DFT results

Pt2GeSi [Pmn21]
functional: MACE-MPA-0 (machine-learned potential)
bulk modulus: 171 GPa

Ag4LaTh [P6/mmm], SL with (m, n) = (2, 2)
functional: GGA-PBEsol
bulk modulus: 72 GPa

LiSScSe [P-6m2], SL with (m, n) = (1, 1)
functional: PET-MAD-S 1.6 (machine-learned potential)
bulk modulus: 57 GPa

FeMnNi2 [I4/mmm]
functional: MEAM (force field)
remark: doubtful: it relaxed to a cell whose proportions differ from the given one's by over 8%
bulk modulus: 176 GPa

AsInLi2 [P4/mmm]
functional: PET-OMAD-S (machine-learned potential)
bulk modulus: 41 GPa

Sc2ZrAs2SeS [Pmmm], 1 + 1 superlattice
functional: MACE-MPA-0 (machine-learned potential)
bulk modulus: 78 GPa

Au6MgSc [P-3m1], SL with (m, n) = (2, 2)
functional: MACE-MPA-0 (machine-learned potential)
bulk modulus: 109 GPa

NbMoSe2S2 [Cm], 1 + 1 superlattice
functional: GFN1-xTB (tight binding)
bulk modulus: 64 GPa